Q: What does r2SCAN+rVV10 give for the band of the twist of CH2 bonded to C and N (mixed with the rock of CH3 bonded to C; wag of CH2 bonded to C and N; 6 modes per cell) at the reacting site after the step O-H* + Hf(NEt2)4 → O-Hf(NEt2)3* + HNEt2 on α-cristobalite SiO2(101) with a single-silanol density of 4.9 nm⁻² (1.6 nm² supercell) (remark: such values missed their lab check in r2SCAN+rVV10; the product may have lower forms)?
A: The harmonic wavenumber (intensity-weighted mean) is 1321 cm-1.